Computed values

Within HSE06, germanium substituting for gallium at the Pd(001)/GaN(0001) interface (incorporated dose: 1.42x10^14 at/cm2) (remark: a coarse k-mesh; a lone dopant may differ; an idealized interface; the same calculation in r2SCAN failed its lab check on Si and Ge) is found to have a change in electron barrier height upon doping of -0.10 eV.